DFT results

Calculations on oxygen interstitial (O_i) in amorphous Ga-Zn oxide with Ga:Zn = 1:2 (at a site where it rests at charge 0 as a peroxide ion, with O bonded to Ga at 1.89 Å, Zn at 2.03 Å, and O bonded to Zn at 2.05 Å, Zn at 2.23 Å, Zn at 2.24 Å, Fermi level at the conduction band minimum, against ½O2) with HISS (remark: a learned potential made the glass; not checked against measurements, and a related check on crystals missed; a single hole may be bound too weakly; one site in one model) yield a charged-state formation energy (q = -1) of -1.01 eV.

Calculations on an inhibitor layer of aniline (bound by aniline + OH* → C6H6N* + H2O) on hydroxylated (0001) face of hexagonal La2O3 at an areal OH density of 10.0 nm⁻² (1.20 nm² cell, 0.8 molecules per nm²) with r²SCAN+rVV10 (remark: sensitive to the site; the slab has a lower form) yield a van der Waals surface coverage of 0.28, a widest opening diameter of 7.1 Å and a mean height of the topmost atoms of the molecules above the surface of 3.6 Å.

Calculations on a Zn atom (bonded to 4 O; 3.16 Å from the defect) at an O vacancy (charge +2; the missing O was bonded to 1 Ga and 2 Zn; nearest metals Zn at 2.3 Å, Ga at 2.3 Å, Ga at 3.0 Å, Zn at 3.2 Å and Ga at 3.8 Å) in amorphous InGaZnO4 of low density (5.53 g/cm³) with LAK on r²SCAN geometries (remark: such values missed their lab check; a learned potential made the glass; includes a lasting rearrangement of the glass) yield a ⁶⁷Zn NQCC (C_Q) of 34.6 MHz.

With PBEsol, we obtain for Al2O3 (R-3c) (corundum-type structure, in uniaxial strain normal to (0001), lateral lattice held) (remark: past the first instability in r2SCAN) a Cauchy stress at 15% tensile strain of 54.1 GPa, a Cauchy stress at 18% tensile strain of 59.5 GPa, a Cauchy stress at 19.3% tensile strain of 59.8 GPa, a Cauchy stress at 21% tensile strain of 59.2 GPa and a Cauchy stress at 24% tensile strain of 52.4 GPa.